Calculated properties

- ordered NiPdSi0.5Ge1.5 (Pm, no. 6), 1/1 superlattice: r2SCAN E_f -0.37 eV per atom